Simulation summary

formula	space group	functional	remark	formation energy from the elements [eV atom⁻¹]
tetragonal SnAl₄Sb₂Se	I4̄2m, tetragonal	DFT (PBEsol)	-	-0.15
Al3Ga4N4As3	Imm2	revTPSS	doubtful: it includes the strain energy of another functional's geometry	-0.31
tetragonal Rh₂Mo	I4/mmm, tetragonal	DFT (PBEsol)	-	-0.16
monoclinic TiCaBr₅	C2/c, monoclinic	r²SCAN+D3(BJ)	-	-1.91
CoAg2	I4/mmm	MACE-MPA-0 (machine-learned potential)	-	0.34
monoclinic VB₂F₈	C2/m, monoclinic	HSE06+D3(BJ)	doubtful: it includes the strain energy of another functional's geometry	-2.96
monoclinic HgAg₄Ge₂Te₇	Cc, monoclinic	DFT (PBEsol)	-	-0.04
trigonal InPbCsCl₆	P312, trigonal	DFT (r2SCAN)	-	-1.59